Calculated properties

Within HSE, BaFe₃MnO₇ (Cc) is found to have a maximum local moment m_max of 3.95 μB, a magnetization of 0.00 T and an energy of the lowest non-ferromagnetic order relative to the ferromagnetic state of -233 meV per magnetic atom.
Within r²SCAN, B₂Fe₃Pd (Fmm2) is found to have a maximum local moment m_max of 2.69 μB, a magnetization of 1.47 T, a magnitude of the spin polarisation P at the Fermi energy of 49 % and an energy of the lowest non-ferromagnetic order relative to the ferromagnetic state of 96 meV per magnetic atom.
Within r²SCAN, MnTlAs (P4/mmm) is found to have a maximum local moment m_max of 3.84 μB, a magnetization of 0.00 T, a magnitude of the spin polarisation P at the Fermi energy of 0.0 % and an energy of the lowest non-ferromagnetic order relative to the ferromagnetic state of -281 meV per magnetic atom.
CrLiO₄Ta (Imma) was studied in r²SCAN, where its maximum local moment m_max equals 2.99 μB, its magnetization equals 0.00 T and its energy of the lowest non-ferromagnetic order relative to the ferromagnetic state equals -83 meV per magnetic atom.